{"compound": "clean Si(100)-p(2×2) with buckled dimers", "system": "surface Si atom (bonded to H and 3 Si; 0.2 Å below the adsorbate-free surface's top heavy atom) beside reacted HCOOH (split into CHO2 (on Si) and H (on Si)), coverage 0.85 per nm²", "method": "PBEsol ΔSCF on r2SCAN+rVV10 geometries", "remark": "other products may be lower", "BE(Si 2p3/2) relative to E_vac of the surface prior to adsorption (single-line experimental calibration) [eV]": 104.60, "Si 2p3/2 binding energy shift relative to the substrate peak [eV]": 0.26}
{"compound": "α-cristobalite SiO2 (101) with silanol number α_OH = 4.9 nm⁻² (single silanols)", "system": "Si atom (in Cl5Si2; bonded to 3 Cl and Si) of the adsorbed product of the step O-H* + Si2Cl6 → O-Si(SiCl3)Cl2* + HCl (SiCl3 = trichlorosilyl), coverage 0.61 per nm²", "method": "r2SCAN ΔSCF on r2SCAN+rVV10 geometries", "remark": "its lab check passed, but had no case like this; the product may have lower forms", "BE(Si 2p3/2) relative to E_vac of the surface prior to adsorption (single-line experimental calibration) [eV]": 108.77, "Si 2p3/2 binding energy shift relative to the substrate peak [eV]": 0.13, "initial-state term of ΔE_B(Si 2p3/2) relative to the substrate line [eV]": 0.96, "ΔBE_final(Si 2p3/2) vs. substrate peak [eV]": -0.83}